DFT results

| Crystal | Space group | Case | Theory | Remark | Result |
|---|---|---|---|---|---|
| ordered Ta$_{2}$CSi$_{0.5}$Ge$_{0.5}$ | P-6m2 | neutral C vacancy, cell size N$_{atoms}$ = 32 | r²SCAN+SOC | - | average DOS within approximately ±0.4 eV of the Fermi level 0.373 states/eV per atom |
| Magnéli phase Ti$_{5}$O$_{9}$ | - | substitutional Mn impurity at the Ti site (site 1 of 6), 1 out of 10 | HSE | - | average DOS within approximately ±0.4 eV of the Fermi level 0.122 states/eV per atom; spin polarisation in the vicinity of the Fermi level 57.49 %; total spin magnetic moment of the cell 7 Bohr magnetons; highest spin moment of any atom 4.152 Bohr magnetons |
| SrCu4As2 | P42/mnm | neutral Cu vacancy, 28-atom cell | r²SCAN | - | average DOS within approximately ±0.4 eV of the Fermi level 0.236 states/eV per atom |
| TiCr$_{2}$ | Fd-3m | - | LDA | - | average DOS within approximately ±0.4 eV of the Fermi level 0.650 states/eV per atom |
| TaPdNiTe$_{3}$ | - | neutral Ta vacancy in a sheet, cell size N$_{atoms}$ = 36 | r²SCAN | - | average DOS within approximately ±0.4 eV of the Fermi level 0.549 states/eV per atom |
| A15 triniobium germanide | - | substitutional Sc impurity at the Ge site, 1 out of 8 | GGA-PBEsol | - | average DOS within approximately ±0.4 eV of the Fermi level 1.011 states/eV per atom |
| BaRhCu$_{2}$ | R3m | substitutional Cs impurity at the Ba site, 1 out of 8 | GGA-PBEsol | - | average DOS within approximately ±0.4 eV of the Fermi level 0.559 states/eV per atom |
| wurtz-kesterite Ag$_{2}$FeSiS$_{4}$ | - | neutral S vacancy (site 3 of 4), cell size N$_{atoms}$ = 32 | GGA-PBEsol | - | average DOS within approximately ±0.4 eV of the Fermi level 0.351 states/eV per atom; spin polarisation in the vicinity of the Fermi level -91.92 %; total spin magnetic moment of the cell 16 Bohr magnetons; highest spin moment of any atom 3.167 Bohr magnetons |
| Sb$_{8}$Te$_{3}$ | R-3m | - | mBEEF | - | average DOS within approximately ±0.4 eV of the Fermi level 0.191 states/eV per atom |
| Mg$_{3}$Ru$_{2}$Ga$_{3}$ | P-62m | substitutional Co impurity at the Ru site, 1 out of 6 | WC | - | average DOS within approximately ±0.4 eV of the Fermi level 0.504 states/eV per atom |
| Au6Ag2Zn3 | C2/m | Mg substituting for Ag, 1 in 6 | HSE | - | average DOS within approximately ±0.4 eV of the Fermi level 0.224 states/eV per atom |
| Mg5Ni | P-62m | Ca substituting for Mg (next to 10 Mg and 2 Ni), 1 in 30 | vdW-DF | - | average DOS within approximately ±0.4 eV of the Fermi level 0.444 states/eV per atom |
| Sc$_{4}$CoNi$_{3}$ | P4/mmm | - | GGA-PBEsol | - | average DOS within approximately ±0.4 eV of the Fermi level 0.663 states/eV per atom; spin polarisation in the vicinity of the Fermi level 1.89 %; highest spin moment of any atom 0.439 Bohr magnetons |
| CaRhGa$_{3}$ | I4mm | neutral Ga vacancy (8-fold site), cell size N$_{atoms}$ = 25 | rMS-RPBEl | - | average DOS within approximately ±0.4 eV of the Fermi level 0.506 states/eV per atom |
| RaAs$_{3}$ | C2/m | substitutional Cs impurity at the Ra site, 1 out of 8 | HSE03 | - | average DOS within approximately ±0.4 eV of the Fermi level 0.107 states/eV per atom |
| ScAuAl | P-62c | - | r²SCAN | - | average DOS within approximately ±0.4 eV of the Fermi level 0.425 states/eV per atom |
| ordered TiTa$_{0.5}$Nb$_{0.5}$C | P3m1 | - | HSEsol | - | average DOS within approximately ±0.4 eV of the Fermi level 0.518 states/eV per atom |
| ordered Ta$_{0.5}$Nb$_{0.5}$S$_{2}$ | P2/m | - | r²SCAN+D3(BJ) | - | average DOS within approximately ±0.4 eV of the Fermi level 0.488 states/eV per atom; energy of mixing ΔE$_{mix}$ (reference states: TaS$_{2}$ and NbS$_{2}$, both in space group R-3m) -3.321 meV atom⁻¹ |
| Nb$_{5}$V | C2/m | - | HSE | - | average DOS within approximately ±0.4 eV of the Fermi level 1.106 states/eV per atom |
| Li2MgIn | Fm-3m | Ni substituting for Li, 1 in 16 | r²SCAN | - | average DOS within approximately ±0.4 eV of the Fermi level 0.292 states/eV per atom |
| Zr4NbN5 | R-3m | neutral Nb-on-Zr antisite (site 1 of 2), 30-atom cell | HSE12 | - | average DOS within approximately ±0.4 eV of the Fermi level 0.225 states/eV per atom |
| Sr$_{2}$Cu$_{4}$AlGe$_{3}$ | C222 | - | HSE12 | - | average DOS within approximately ±0.4 eV of the Fermi level 0.334 states/eV per atom |
| Ba$_{2}$CaRuO$_{6}$ | I4/m | - | r²SCAN | not the ground state; doubtful | average DOS within approximately ±0.4 eV of the Fermi level 0.337 states/eV per atom; spin polarisation in the vicinity of the Fermi level 97.28 %; highest spin moment of any atom 1.202 Bohr magnetons |
| Y4TeSe2 | R-3m | P substituting for Se, 12.5% P | r²SCAN+D3(BJ)-ATM | - | average DOS within approximately ±0.4 eV of the Fermi level 0.561 states/eV per atom |
| NbCo$_{4}$Ni | F-43m | substitutional Hf impurity at the Nb site, 1 out of 4 | AM05 | - | average DOS within approximately ±0.4 eV of the Fermi level 1.463 states/eV per atom; spin polarisation in the vicinity of the Fermi level -59.01 %; highest spin moment of any atom 1.212 Bohr magnetons |
| MgTi2O4 | Fd-3m | Mn substituting for Ti, 25% Mn | LAK | - | average DOS within approximately ±0.4 eV of the Fermi level 0.239 states/eV per atom; spin polarisation in the vicinity of the Fermi level 83.70 %; total spin magnetic moment of the cell 7.003 Bohr magnetons; highest spin moment of any atom 4.476 Bohr magnetons |
| 1T-silicon ditelluride | P-3m1 | - | LDA | - | average DOS within approximately ±0.4 eV of the Fermi level 0.449 states/eV per atom |
| Lu$_{3}$TlC | Pm-3m | substitutional Cl impurity at the C site, 1 out of 8 | HSE | - | average DOS within approximately ±0.4 eV of the Fermi level 0.250 states/eV per atom |
| ordered Hf$_{0.25}$Zr$_{0.5}$Ti$_{0.25}$Te$_{2}$ | P2/m | substitutional Br impurity at the Te site (next to 1 Ti and 2 Zr), 1 out of 16 | r²SCAN+D3(BJ) | - | average DOS within approximately ±0.4 eV of the Fermi level 0.376 states/eV per atom |
| Ti3Mo2Si3C8 | P3m1 | Ga substituting for Si (site 1 of 3), 11.1% Ga | OFR2 | - | average DOS within approximately ±0.4 eV of the Fermi level 0.343 states/eV per atom |
| EuFe4P12 | Im-3 | - | r²SCAN | - | average DOS within approximately ±0.4 eV of the Fermi level 0.377 states/eV per atom; spin polarisation in the vicinity of the Fermi level 62.87 %; highest spin moment of any atom 6.334 Bohr magnetons |
| NiCu2Si | Fmmm | - | r²SCAN | - | average DOS within approximately ±0.4 eV of the Fermi level 0.351 states/eV per atom |